DFT (r2SCAN) predicts that a (0001) slab of ZrNbC2 (R-3m) (terminated by a half layer of Zr over C) has an isotropic surface stress f (tensile positive) of 1.7 N/m.
DFT (r2SCAN) gives a (4 0 -1) slab of Cu2ZrTe2S (C2/m) (terminated by Te over a half layer of Cu and Te) an isotropic surface stress f (tensile positive) of 0.1 N/m.
DFT (r2SCAN) gives a (1 0 1) slab of Hf2NbIn (P4/mmm) (terminated by a half layer of Nb over Hf) an isotropic surface stress f (tensile positive) of 1.1 N/m.
r²SCAN+rVV10 predicts that the (0001) surface of Cs3Nb2Br9 (P63/mmc) (ending in Cs over 3 Br) has an isotropic surface stress f (tensile positive) of 0.1 N/m.
DFT (r2SCAN) gives the (10-11) surface of BaPd3Cu2 (P6/mmm) (ending in half a plane of Pd over Cu) an isotropic surface stress f (tensile positive) of 0.7 N/m.
r²SCAN+rVV10 predicts that the (010) surface of C2H10CdCl4N2 (P21/c) (ending in HCl over H) has an isotropic surface stress f (tensile positive) of 0.2 N/m.
DFT (r2SCAN) predicts that a (0 0 1) slab of La4Mg7Ge6 (C2/m) (terminated by a half layer of Mg over LaMg) has an isotropic surface stress f (tensile positive) of 1.1 N/m.
DFT (r2SCAN) predicts that the (10-10) surface of GdNiP (P63/mmc) (ending in half a plane of Gd over NiP) has an isotropic surface stress f (tensile positive) of -0.1 N/m.
DFT (r2SCAN) gives a (10-11) slab of Sc4Zn2InGa (R-3m) (terminated by a half layer of In over Sc) an isotropic surface stress f (tensile positive) of 1.2 N/m.
r²SCAN+rVV10 gives a (10-11) slab of PbSnTe2 (R-3m) (terminated by a half layer of Sn over Te) an isotropic surface stress f (tensile positive) of 0.1 N/m.
DFT (r2SCAN) gives a (2 0 -1) slab of Ca2NiPtO6 (C2/m) (terminated by a half layer of Ni over 2 O) an isotropic surface stress f (tensile positive) of -1.1 N/m.
r²SCAN+rVV10 gives a (1 0 0) slab of LiEuSb (Pnma) (terminated by a half layer of Eu over Li) an isotropic surface stress f (tensile positive) of 0.3 N/m.
DFT (r2SCAN) predicts that a (0001) slab of LaZnSn (P63/mmc) (terminated by a half layer of La over Sn) has an isotropic surface stress f (tensile positive) of -0.2 N/m.
r²SCAN+rVV10 gives a (1 1 -2) slab of ordered Bi2Se0.5S2.5 (C2/m) (terminated by Bi2S2 over SeS) an isotropic surface stress f (tensile positive) of -0.1 N/m.
DFT (r2SCAN) predicts that a (1 0 1) slab of TmRuB2 (Pnma) (terminated by TmRu over Tm) has an isotropic surface stress f (tensile positive) of 2.1 N/m.
r²SCAN+rVV10 predicts that a (2 0 -1) slab of C6H2Cl3OTl (C2/c) (terminated by Cl over TlHOCl) has an isotropic surface stress f (tensile positive) of 0.0 N/m.
DFT (r2SCAN) predicts that a (01-12) slab of shandite-type Pd3Pb2Se2 (terminated by a half layer of PdPb2 over Se) has an isotropic surface stress f (tensile positive) of 0.5 N/m.
DFT (r2SCAN) predicts that a (0 0 1) slab of Zr4PSe5 (C2/m) (terminated by a half layer of Se over Se and Zr) has an isotropic surface stress f (tensile positive) of -0.5 N/m.
DFT (r2SCAN) gives a (0 2 1) slab of MnCo6Al5 (Cmmm) (terminated by a half layer of Al over Co, Al, Co, Al, Co and Mn) an isotropic surface stress f (tensile positive) of 1.3 N/m.
DFT (r2SCAN) predicts that a (0001) slab of FeRh4Ge2 (R-3m) (terminated by Rh over Ge) has an isotropic surface stress f (tensile positive) of 0.0 N/m.
DFT (r2SCAN) gives a (1 1 0) slab of α-Fe6Ga5 (terminated by a half layer of Fe over FeGa) an isotropic surface stress f (tensile positive) of 1.2 N/m.
DFT (r2SCAN) predicts that a (0 1 0) slab of BaTiO3 (C2221) (terminated by 2 O over Ba2Ti2O2) has an isotropic surface stress f (tensile positive) of 0.4 N/m.
DFT (r2SCAN) gives a (1 0 1) slab of Ti5RhSb2 (I4/mcm) (terminated by a half layer of TiRh over Ti) an isotropic surface stress f (tensile positive) of 0.3 N/m.
r²SCAN+rVV10 predicts that a (1 0 -1) slab of BS2 (P21/c) (terminated by S (out of BS) over 2 S, B (out of BS), S, B, B, S and BS) has an isotropic surface stress f (tensile positive) of 0.0 N/m.